First-principles data

compound	case	theory	remark	binding energy (positive if bound) relative to interstitial F 5.4 Å into the amorphous In3GaZn2O8 (Fermi level at the CBM of amorphous In3GaZn2O8) [eV]
an O vacancy with added F near the interface of amorphous HfO2 on amorphous In3GaZn2O8	0.5 Å into the amorphous In3GaZn2O8 from interface 1	hybrid DFT (HSE06)	one site in one model; not checked against measurements	2.29